Computed values

BiSbP2O8 in Pm, #6
functional: r2SCAN meta-GGA
formation energy: -2.05 eV per atom

GaPN2 in Pc, #7
functional: HSE06 hybrid DFT
magnetic moment: 0.00 μB per atom

HgPO2F2 in P-1, #2
functional: HSE06 hybrid DFT
calculated band gap: 4.27 eV

Li2CuBeP2 in P-4m2
functional: r2SCAN meta-GGA
density: 3.05 g/cm³
energy above competing phases: 34 meV/atom
cohesive energy: 3.48 eV/atom
states at Fermi level: 0.17 per eV per atom

InSbSe2 in R3m, #160
functional: r2SCAN meta-GGA
formation energy: -0.30 eV per atom

Bi4PdSrNa2 in P4/nmm, #129
functional: r²SCAN+rVV10
highest plasma frequency of any direction: 7.28 eV
difference between the highest and the lowest plasma frequency: 5.45 eV

CsCl-type thallium iodide in Pm-3m, #221
functional: r²SCAN+rVV10
lowest optical vibration: 35 cm⁻¹
highest vibration at Γ, with the longitudinal shift: 88 cm⁻¹

TcH in P63/mmc
functional: isotropic Eliashberg theory in r²SCAN
superconducting temperature by isotropic Eliashberg theory in r2SCAN: 0.7 K